Calculated properties

Formula  Space group  Case  Method  Result
Ba-Zn-Ga compound BaZnGa  Pnma, no. 62  (010)-oriented surface, thickness t = 7.3 Å  vdW-DF-cx  work function 2.11 eV
SnSSe  -  neutral S_Se defect in a sheet, 24 atoms/cell  PBEsol  computed widest gap near the Fermi level 1.118 eV; computed gap between filled and empty levels 1.118 eV
InSbS  C2/m  sheet, 1 layer  optB86b-vdW  electron affinity 3.71 eV
W4C3Si  P63/mmc, no. 194  -  LDA  density of states within about 0.4 eV of the Fermi level 0.570 states/eV per atom